COOH/Ru(0001) precovered with dmpd at a density of 1.3 nm⁻², 1.59 nm² cell, dmpd: 2,4-dimethylpentadienyl
functional: RPBE//rev-vdW-DF2
remark: the same calculation in rev-vdW-DF2 missed its lab check on clean surfaces; the clean surface's cell may differ in width
ΔΔE_ads vs. clean surface (positive = weaker binding): -0.01 eV

HI on Rh(111) in the presence of preadsorbed EtCp (1.9 ligands/nm²), A = 1.57 nm²
functional: optB88-vdW//rev-vdW-DF2
remark: the same calculation in rev-vdW-DF2 missed its lab check on clean surfaces; an adsorbed state may be short-lived; the clean surface was searched harder than the layer; the clean surface's cell may differ in width
ΔΔE_ads vs. clean surface (positive = weaker binding): 0.20 eV

Mo(acac)3 on the B-covered Mo(110) surface (B coverage 24.0 nm⁻²), 1.75 nm² cell, acac: acetylacetonate
functional: rev-vdW-DF2
remark: this method missed its lab check on clean surfaces; the search may have missed a lower arrangement of the layer; it binds differently on the clean surface
ΔΔE_ads vs. clean surface (positive = weaker binding): 4.59 eV

H2O adsorbed on Ir(111) precovered with 1.9 (Cp) per nm², 1.61 nm² cell
functional: optB88-vdW//rev-vdW-DF2
remark: the same calculation in rev-vdW-DF2 missed its lab check on clean surfaces; the layer rearranges into a lower form than its reference; the clean surface's cell may differ in width; it binds differently on the clean surface
ΔΔE_ads vs. clean surface (positive = weaker binding): 0.11 eV

SiH3Cl adsorbed at 5.7 Cl nm⁻² precoverage on the Ni-terminated δ-Ni2Si(100) surface (axes b<a<c), A = 1.05 nm²
functional: RPBE//rev-vdW-DF2
remark: the same calculation in rev-vdW-DF2 missed its lab check on clean surfaces; the layer rearranges into a higher form than its reference, and a lower one may exist; it may split as it lands
ΔΔE_ads vs. clean surface (positive = weaker binding): 0.61 eV